When Sn5Pb3Si2 (Imm2) (-4.5% biaxial strain in the (010) plane) is calculated with SevenNet-0 (machine-learned potential) (remark: doubtful: it relaxed to a cell whose proportions differ from the given one's by over 8%), the energy relative to the unstrained cell is 17.33 meV/atom and the mean in-plane stress, positive in tension is -1.502 GPa.
When Hf₉Cd₃CN₂ (P3̄m1) (with the lattice vectors of Ti₉Cd₃CN₂) is calculated with DFT-PBEsol, the density of states within about 0.4 eV of the Fermi level is 0.436 states/eV per atom.